Computed values

[TASK] O dangling bond (backed by one Si) with added F near the interface of SiO2 on Si0.75Ge0.25(001) strained to Si, a-SiO₂ side of interface 1, d = 5.4 Å (remark: one site in one model; one charge is only metastable; a lower structure may be missing; the passivant doesn't stay bonded at the defect; the defect moves or rebonds away from this site; the same calculation in HSE06 missed its lab check): transition level above valence band of Si0.75Ge0.25 (0/-1) = -1.52 eV, transition level above valence band of Si0.75Ge0.25 (-1/-2) = 0.89 eV